Simulation summary

Formula & Space group & System & Theory & Remark & C$_Q$(⁴⁷Ti) [MHz] \\
\hline
zinc-blende GaAs & F-43m & Ti on Ga's site, charge -1, spin 1, about Td symmetry, nucleus: Ti with 4 As at 2.54 Å, part of the defect and with the most spin & r2SCAN on HSE06 geometries & not checked against measurements & 0.00 \\